Computed values

crystal & space group & method & remark & energy of mixing ΔE$_{mix}$ (reference states: RbLiZnO$_2$ and CsLiZnO$_2$, both in space group I-4m2) [meV atom⁻¹] \\
\hline
Zn$_2$Li$_2$RbCsO$_4$ & C222 & hybrid DFT (HSE06) & doubtful: it includes the strain energy of another functional's geometry & 1.180 \\